First-principles data

formula; space group; case; theory; position of the first maximum in the first derivative of the full-core-hole Ni K-edge XAS spectrum [eV]; full-core-hole first-peak position in Ni 1s XAS [eV]; absorption cross-section at the first Ni K-edge peak with a full core hole [Mb]; position of the nickel K-edge absorption maximum in the full core-hole (FCH) approximation [eV]
NbNi2Zn; No. 225; element: Ni, hole: whole; r2SCAN, with a whole hole; 8340.6; 8357.6; 0.0285; 8357.6